Within r2SCAN meta-GGA, Na3Sr2SbO6 in C2/m is found to have a net magnetization of 0.00 μ_B/atom.